r²SCAN gives a substitutional Sc impurity at the Y site in cubic Y2O3 (8a site, CN = 6 (O), d_avg = 2.28 Å) a QTAIM charge of the Sc atom with the defect in the 0 charge state of 2.12 e.

r²SCAN+rVV10 gives a top Sc atom (originally bonded to 5 F) on 5-coordinated surface site of ScF3 (100) (1.62 nm² surface cell) a net Bader charge on the Sc atom of 2.27 e and a shortest surface bond of the Sc atom of 1.92 Å.

r²SCAN+rVV10 predicts that a neutral Sc atom on Ga's site in H-covered GaN(0001)-2×2 with N adatoms (1.05 nm² cell) has a Bader charge of the Sc atom (in the top atomic layer (a covered site)) of 1.88 e, a Bader charge of the Sc atom (in the top atomic layer (a site that bears an adatom)) of 1.94 e, a Bader charge of the Sc atom (in the third atomic layer) of 1.92 e and a Bader charge of the Sc atom (in the fifth atomic layer) of 1.90 e.

r²SCAN+rVV10 gives a top Sc atom (originally bonded to 5 O) carrying 2 acac (the surface has 2 H on its O atoms) on clean Sc2O3(111) surface of the bixbyite phase (1.67 nm² surface cell) (remark: a state may be metastable) a net Bader charge on the Sc atom of 2.08 e, a sum of the Bader charges of the ligands of -1.56 e, a Δz of the Sc atom (positive outward) of 0.10 Å, a shortest surface bond of the Sc atom of 1.93 Å and a remaining surface coordination of the Sc atom, ligands excluded of 4.

r²SCAN predicts that a substitutional Sc impurity at the C site in 4H-SiC (space group P6_3mc, no. 186) (lattice site of multiplicity 2 and Wyckoff letter b, bonded to 4 Si, bond lengths averaging 1.88 Å) has a QTAIM charge of the Sc atom with the defect in the +3 charge state of 1.34 e, a QTAIM charge of the Sc atom with the defect in the +2 charge state of 1.27 e and a QTAIM charge of the Sc atom with the defect in the +1 charge state of 1.23 e.

r²SCAN gives a substitutional Sc impurity at the Mg site in periclase (MgO) a QTAIM charge of the Sc atom with the defect in the +1 charge state of 2.05 e.

r²SCAN+rVV10 predicts that a substitutional Sc impurity at the Hf site in CdI2-type HfS2 has a QTAIM charge of the Sc atom with the defect in the -1 charge state of 1.85 e.